Formula & Case & Method & Remark & Segregation energy from the fifth atomic layer to the top atomic layer (a threefold site) (negative if favourable) [eV] \\
\hline
clean GaN(000-1)-2×2 with Ga adatoms & neutral O atom on N's site, 1.05 nm² cell & rev-vdW-DF2//r2SCAN+rVV10 & r2SCAN+rVV10 missed its lab check; the polar slab has an unscreened field; the reference has a trapped carrier, so it depends on that one's depth & -1.09 \\